Calculated properties

Within r²SCAN molecular dynamics, one impact of a neutral 25 eV Ne atom on uncovered W(110) substrate (normal impact, in-plane distance from the aim point 0.87 Å for outermost-layer W and 0.84 Å for W at depth 2.1 Å, sample at 0 K, depths referenced to the topmost host atom, negative outward) (remark: one trajectory, not a mean) is found to have a depth of the projectile (at 25.1 fs) of -0.92 Å, a depth of the projectile (at 30.9 fs) of -1.08 Å, a depth of the projectile (at 41.6 fs) of -1.82 Å, a depth of the projectile (at 51.4 fs) of -2.72 Å, a depth of the projectile (at 56.3 fs) of -3.17 Å and a depth of the projectile (at 65.9 fs) of -4.08 Å.
Within r²SCAN ΔSCF on HSE06 geometries, a Si atom (bonded to 4 O at 1.56 to 1.81 Å; 3.0 Å from the defect's centre; 4.8 Å into the amorphous SiO2 from the interface at the C face (000-1) of 4H-SiC) at an O vacancy (charge +2; 2.5 Å into the amorphous SiO2 from the interface at the C face (000-1) of 4H-SiC) in a stack of SiO2/4H-SiC stack with (0001) and (000-1) interfaces (remark: atoms' shifts narrowly missed their lab check; one small model of the interface; atoms move off their sites; the frozen core made Si's shifts 12% too large in test molecules; includes this model's interface dipole; not converged with the cell's size) is found to have a core-level Si 2p binding-energy shift (relative to the mean line inside the 4H-SiC without the defect) of 4.67 eV.
the gas-phase dissociative ionization e⁻ + CoCl2(thf) → CoCl2⁺ + THF + 2 e⁻ (thf: tetrahydrofuran) was studied in ωB97M-V//ωB97X-D3(BJ) (remark: not checked against measurements), where its thermochemical threshold energy at 0 K equals 11.83 eV.
Sr-substituted polar orthorhombic ZrO2 with Sr on 3.12% of cation sites, having compensating vacancies on 1.56% and uncompensated vacancies on 1.56% of its O sites (unstressed, disorder represented by a single Zr31SrO62 quasirandom cell) was studied in r²SCAN+rVV10 (remark: not checked against measurements), where its Hill bulk modulus equals 199 GPa and its Hill shear modulus equals 99 GPa.
the Re_2 cluster supported on bare rutile TiO2(110) (lowest-energy isomer identified, without surface reaction) was studied in HSE06+D3(BJ)//r²SCAN+rVV10 (remark: the same calculation in r2SCAN+rVV10 missed its lab check; depends on the slab's thickness), where its binding energy per atom against free atoms (positive if bound) equals 3.80 eV.
Within DFT-r2SCAN, oxygen-site carbon next to hafnium-site titanium (C(O)–Ti(Hf)) in HZO (HfZrO4) (space group Pc) (polar orthorhombic phase, Hf and Zr in alternate (001) planes, charge -2, on the O site with 2 Hf at 2.12 to 2.24 Å and 2 Zr at 2.15 to 2.26 Å, atom: Ti with 1 C at 1.88 Å and 6 O at 2.03 to 2.40 Å, part of the defect) is found to have a Bader charge of Ti (ground state) of 2.09 e.
Within ωB97M-V/C-PCM//B3LYP-D4, wet-chemical Si-Ge bond oxidation in SiGe (SiH(OH)2-GeH3 cluster) by aqueous H2O2 containing HF (3 additional explicit water molecules, 1 M preassociated etchant, stepwise oxidation) (remark: this method missed its lab check) is found to have a Gibbs energy of the reactant complex relative to the separated reactants (25 °C) of 16.4 kJ/mol, a Gibbs energy of the first transition state relative to the separated reactants (Si-O forms and H transfer, 25 °C) of 65.3 kJ/mol, a Gibbs energy of the first intermediate relative to the separated reactants (adduct, 25 °C) of 65.2 kJ/mol, a Gibbs energy of the second transition state relative to the separated reactants (H transfer, 25 °C) of 65.3 kJ/mol, a Gibbs energy of the second intermediate relative to the separated reactants (adduct, 25 °C) of 45.4 kJ/mol and a Gibbs energy of the third transition state relative to the separated reactants (Ge-O forms, Si-Ge breaks, O-O breaks and H transfer, 25 °C) of 80.3 kJ/mol.
A substitutional beryllium impurity next to interstitial carbon (Be(C)–C(i)) in cubic diamond (carbon) (charge -1, spin 1/2, about C1 symmetry, nucleus: C with 4 C at 1.48 to 1.56 Å, 2.05 Å from the atom with the most spin) was studied in DFT-HSE06 (remark: this charge is never the stable one), where its isotropic ¹³C hyperfine coupling a equals 50.8 MHz, its axial ¹³C hyperfine coupling b (A∥ = a + 2b) equals 3.63 MHz, its net spin on the atom (in its Voronoi cell) equals 0.035 electrons, its net s spin on the atom (in its PAW sphere) equals 0.007 electrons and its net p spin on the atom (in its PAW sphere) equals 0.013 electrons.
Within harmonic transition-state theory on rev-vdW-DF2, the reaction Rh(Me-amd)(CO)2* → Rh(CH3NC(CH3)NCH2)(CO)2* + H* on Rh(111) precovered with 7.6 CO per nm² (1.57 nm² cell, Me-amd: N,N'-dimethylacetamidinate) (remark: this method missed its lab check on clean surfaces' barriers; may be too fast, as any rise to the separated fragments isn't counted) is found to have a log10 of the forward rate constant in s⁻¹ (200 °C) of 11.8, a log10 of the forward rate constant in s⁻¹ (300 °C) of 12.4 and a log10 of the forward rate constant in s⁻¹ (400 °C) of 12.8.
decomposition of W(CH3)6* to W(CH3)5* + CH3* on t-WSi2(112) with Si termination and a precoverage of 14.5 Si/nm² (in-plane cell area 1.24 nm²) was studied in harmonic transition-state theory on rev-vdW-DF2 (remark: this method missed its lab check on clean surfaces' barriers; an adsorbed state may be short-lived; the search may have missed a lower arrangement of the layer; may be too fast, as any rise to the separated fragments isn't counted), where its log10 of the forward rate constant in s⁻¹ (200 °C) equals 6.5, its log10 of the forward rate constant in s⁻¹ (300 °C) equals 7.8 and its log10 of the forward rate constant in s⁻¹ (400 °C) equals 8.8.
Nitrogen in an interstitial position (N(i)) in platinum dialuminide (PtAl2) (space group Fm-3m) (with one Pt atom displaced off-site) was studied in DFT-r2SCAN (remark: not checked against measurements; a lower pair with a displaced host atom isn't counted), where its formation energy relative to that of N's most stable site (extreme Pt-rich limit, where a native defect costs no energy) equals 0.00 eV, its formation energy relative to that of N's most stable site (extreme Al-rich limit, where a native defect costs no energy) equals 1.12 eV and its formation energy relative to that of N's most stable site (chemical potentials midway between their two extremes) equals 0.38 eV.
Within r²SCAN+rVV10, the band of the rock of CH3 bonded to N (mixed with the N-C stretch of CH2 bonded to N and Ru; the higher in wavenumber of 2 such; one mode per cell) at the reacting site after the step NMe2* → MeN=CH2* + H* (earlier: NMe2 is adsorbed alone) on bare (0001)-oriented Ru (in-plane cell area of 1.0 nm²) (remark: the product may have lower forms) is found to have a share of the named motion in the band of 51 %.
Within r²SCAN+rVV10, the reaction O-Ti(C5H5)(NMe2)2* + NH3 → O-Ti(C5H5)(NH2)(NMe2)* + HNMe2 (co-reactant's ligand exchange; following O-H* + TiCp(NMe2)3 → O-Ti(C5H5)(NMe2)2* + HNMe2; the grafted Ti is bonded to one O of the surface) on (101)-oriented alpha-cristobalite SiO2 with a silanol number of 4.9 OH/nm2 (all single silanols) (in-plane supercell area of 1.63 nm²) is found to have a highest occupied level of the slab (before the step, relative to vacuum) of -5.41 eV, a lowest unoccupied level of the slab (before the step, relative to vacuum) of -2.15 eV, a highest occupied level of the slab (after the step, with any gaseous product gone, relative to vacuum) of -5.86 eV and a lowest unoccupied level of the slab (after the step, with any gaseous product gone, relative to vacuum) of -2.51 eV.
Hafnium-site lutetium next to hafnium-site titanium (Lu(Hf)–Ti(Hf)) in baddeleyite-type hafnium oxide (charge +2, spin 3/2, about C1 symmetry, nucleus: O with 3 Hf at 2.03 to 2.19 Å, 4.03 Å from the atom with the most spin) was studied in PBEsol on HSE06 geometries, where its isotropic ¹⁷O hyperfine coupling a equals -3.58 MHz, its axial ¹⁷O hyperfine coupling b (A∥ = a + 2b) equals -4.99 MHz, its quadrupole coupling eQVzz/h of ¹⁷O equals -1.46 MHz and its net spin on the atom (in its Voronoi cell) equals 0.120 electrons.
Molybdenum-site vanadium in 3R-molybdenum disulfide was studied in DFT-HSE06 (remark: this method missed its lab check), where its highest stable charge equals 0.00 e and its lowest stable charge equals -1 e.
Within RPBE//rev-vdW-DF2, 4 TiF4 (g) + 6 SiH2Cl2 (g) → TiSi2 (s) + 3 TiCl4 (g) + 4 SiF4 (g) + 6 H2 (g) (remark: this method missed its lab check, putting depositions too far uphill) is found to have an electronic reaction energy of -2.79 eV, a reaction free energy with each gas at 1 bar (200 °C) of -3.60 eV, a reaction free energy with each gas at 1 bar (300 °C) of -3.73 eV and a reaction free energy with each gas at 1 bar (400 °C) of -3.89 eV.